crystal, case, method, remark, result
hydrogenated amorphous silicon carbonitride (SiCN:H) with 21% H (modelled as Si46N32C26H28), "reaction Si-H + H2O → Si-OH + H2 of one molecule with one Si-H bond, at one 1.48 Å bond picked as typical, with the attacked Si bonded to 1 H, 1 N and 2 C, and the leaving H to 1 Si", PBE0-D3(BJ) on r2SCAN+rVV10 geometries, the glass is a bond-switching model; this glass's gap and easiest reactions may be those of defects, computed electronic gap of the cell at k = 0 before the gas molecule enters 4.65 eV; computed supercell band gap at Γ with the unreacted molecule nearby 4.65 eV; computed transition-state band gap at Γ 4.66 eV; computed product-state energy gap of the cell at the Gamma point 4.64 eV
"phosphosilicate glass (P/Si molar ratio 0.125, simulated as Si32P4O74)", "reaction P-O + NH3 → P-NH2 + H-O of one molecule with one P-O bond, one site chosen for a low-lying TS, d(P–O) = 1.59 Å, ∠P–O–P = 132°, 4 O on the attacked P, 2 P on the leaving O", PBE0-D3(BJ) on r2SCAN+rVV10 geometries, the glass is a bond-switching model; the highest of 2 saddles; a higher saddle may lie on the way, computed transition-state band gap at Γ 6.96 eV
non-crystalline SiO2 with 1 mol of OH per 6 mol of Si (simulation cell Si36O75H6), "reaction Si-O + HF → Si-F + H-O of one molecule with one Si-O bond, one bond chosen as representative, 1.61 Å long, coordination 4 O at the attacked Si and 2 Si at the leaving O, angle at that O 156°", r2SCAN+rVV10, the glass is a bond-switching model; the attacked bond doesn't fully break, computed transition-state band gap at Γ 6.04 eV; computed product-state energy gap of the cell at the Gamma point 5.98 eV
organosilica glass (SiCOH) with Si:CH3 = 3:1 (model composition Si30C10O55H30), "reaction Si-CH3 + H2 → Si-H + CH4 of one molecule with one Si-CH3 bond, a single 1.83 Å bond, picked for its low product energy, between the attacked Si (bound to 3 O, 1 C) and the leaving C (bound to 3 H, 1 Si, angles to the bond 110°, 111°, 112°)", PBE0-D3(BJ) on r2SCAN+rVV10 geometries, the glass is a bond-switching model, computed electronic gap of the cell at k = 0 before the gas molecule enters 8.00 eV; computed supercell band gap at Γ with the unreacted molecule nearby 8.02 eV; computed transition-state band gap at Γ 6.28 eV; computed product-state energy gap of the cell at the Gamma point 8.10 eV
Si40C44H60 model of a-SiC:H at 42 at% H, "reaction Si-C + H2 → Si-H + H-C of one molecule with one Si-C bond, for cleavage of one typical Si–C bond of length 1.89 Å, Si center bound to 4 C, departing C bound to 2 H and 2 Si, angles at C of 105°, 107° and 115° to the bond", PBE0-D3(BJ) on r2SCAN+rVV10 geometries, the glass is a bond-switching model; the highest of 2 saddles, computed transition-state band gap at Γ 4.19 eV
amorphous-phase MgSiO3, "reaction Si-O + H2O → Si-OH + H-O of one molecule with one Si-O bond, at one 1.55 Å bond chosen for a low-energy saddle point, where the Si under attack has 4 O neighbours and the leaving O has 1 Si and 1 Mg, its other bond lying at 151° to this one", PBE0-D3(BJ) on r2SCAN+rVV10 geometries, a learned potential made the glass; the attacked bond doesn't fully break, computed transition-state band gap at Γ 6.14 eV; computed product-state energy gap of the cell at the Gamma point 6.10 eV
borophosphosilicate glass with three B and two P to 14 Si (modelled as Si28B6P4O75), "reaction P-O + HF → P-F + H-O of one molecule with one P-O bond, at one 1.57 Å bond picked for a low transition state and for a low product, with the attacked P bonded to 4 O, and the leaving O to 1 P and 1 Si at an angle of 151° to the bond", PBE0-D3(BJ) on r2SCAN+rVV10 geometries, the glass is a bond-switching model; the highest of 2 saddles; the H passes by way of another atom; a higher saddle may lie on the way, computed transition-state band gap at Γ 7.50 eV
amorphous-phase Zr2Al2O7, "reaction Al-O + HF → Al-F + H-O of one molecule with one Al-O bond, attack at Al with 6 O nearest neighbors, breaking a typical 2 Å bond to O, which has 2 Al and 1 Zr neighbors and bond angles of 98° and 126° with that bond", PBE0-D3(BJ) on r2SCAN+rVV10 geometries, a learned potential made the glass; the molecule falls apart with no barrier, computed product-state energy gap of the cell at the Gamma point 5.85 eV
non-crystalline silicon oxycarbide containing 9 atom % C but no H (simulation cell Si42C10O64), "reaction Si-O + H2O → Si-OH + H-O of one molecule with one Si-O bond, site selected as typical, Si–O distance 1.63 Å, first shell of 3 O and 1 C for the attacked Si and 2 Si for the leaving O, Si–O–Si = 139°", r2SCAN+rVV10, the glass is a bond-switching model; the highest of 3 saddles, computed transition-state band gap at Γ 5.20 eV
amorphous Al3O3N, "reaction Al-N + H2O → Al-OH + H-N of one molecule with one Al-N bond, at one 1.88 Å bond picked for a low product, with the attacked Al bonded to 4 O and 1 N, and the leaving N to 4 Al at angles of 89°, 109° and 110° to the bond", PBE0-D3(BJ) on r2SCAN+rVV10 geometries, a learned potential made the glass, computed electronic gap of the cell at k = 0 before the gas molecule enters 5.47 eV
amorphous-phase HfSiO4, "reaction Hf-O + HCl → Hf-Cl + H-O of one molecule with one Hf-O bond, one typical site: 2.16 Å bond, attacked Hf with 7 O neighbors, leaving O with 1 Si and 2 Hf neighbors, angles to the bond 91° and 137°", PBE0-D3(BJ) on r2SCAN+rVV10 geometries, a learned potential made the glass, computed electronic gap of the cell at k = 0 before the gas molecule enters 6.71 eV; computed supercell band gap at Γ with the unreacted molecule nearby 6.67 eV
hydrogenated amorphous silicon carbon nitride (SiCN:H) with 39 at.% H (model composition Si36N22C28H54), "reaction Si-N + H2O → Si-OH + H-N of one molecule with one Si-N bond, one reaction site chosen for its low-lying saddle point, scissile bond 1.75 Å, target Si with a first shell of 1 H and 3 N, leaving N shared by 3 Si at 113° and 122° to the scissile bond", PBE0-D3(BJ) on r2SCAN+rVV10 geometries, the glass is a bond-switching model, computed electronic gap of the cell at k = 0 before the gas molecule enters 5.49 eV; computed supercell band gap at Γ with the unreacted molecule nearby 5.55 eV; computed product-state energy gap of the cell at the Gamma point 5.63 eV
amorphous-phase La2Si2O7, "reaction Si-O + H2O → Si-OH + H-O of one molecule with one Si-O bond, at one 1.59 Å bond of the attacked SiO4 unit, selected for low transition-state energy, the leaving O bound to 1 Si and 2 La at 105° and 141° from the bond", PBE0-D3(BJ) on r2SCAN+rVV10 geometries, a learned potential made the glass, computed electronic gap of the cell at k = 0 before the gas molecule enters 6.96 eV; computed supercell band gap at Γ with the unreacted molecule nearby 6.91 eV
amorphous-phase SiO2, "reaction Si-O + HCl → Si-Cl + H-O of one molecule with one Si-O bond, one site chosen for a low-lying TS, d(Si–O) = 1.62 Å, ∠Si–O–Si = 128°, 4 O on the attacked Si, 2 Si on the leaving O", PBE0-D3(BJ) on r2SCAN+rVV10 geometries, a learned potential made the glass, computed electronic gap of the cell at k = 0 before the gas molecule enters 8.30 eV; computed supercell band gap at Γ with the unreacted molecule nearby 7.84 eV; computed product-state energy gap of the cell at the Gamma point 7.46 eV
amorphous Y2O3, "reaction Y-O + HF → Y-F + H-O of one molecule with one Y-O bond, at one 2.25 Å bond picked as typical, with the attacked Y bonded to 6 O, and the leaving O to 4 Y at angles of 97°, 100° and 149° to the bond", PBE0-D3(BJ) on r2SCAN+rVV10 geometries, a learned potential made the glass, computed electronic gap of the cell at k = 0 before the gas molecule enters 6.05 eV
amorphous-phase Al2O3, "reaction Al-O + HCl → Al-Cl + H-O of one molecule with one Al-O bond, one bond chosen as representative, 1.79 Å long, coordination 4 O at the attacked Al and 3 Al at the leaving O, angles to the bond at that O 125° and 134°", PBE0-D3(BJ) on r2SCAN+rVV10 geometries, a learned potential made the glass; the molecule falls apart with no barrier, computed product-state energy gap of the cell at the Gamma point 6.16 eV